DFT results

Ni2CoGa (F-43m) by DFT-LDA -> D(E) averaged from about 0.2 eV below to about 0.2 eV above E_F 1.495 states/eV per atom, Fermi-surface average of v_F 1.584 10⁵ m/s, near-E_F spin polarization -62.75 %, largest on-site spin moment 1.056 Bohr magnetons
NiPtAgTa (I-4m2) by PET-OMat-S (machine-learned potential) -> Hill shear modulus 50.22 GPa, Young's modulus E in the Hill approximation 139.2 GPa, elastic modulus C11 233.2 GPa, elastic modulus C12 210.0 GPa, elastic modulus C13 161.7 GPa, elastic modulus C33 294.2 GPa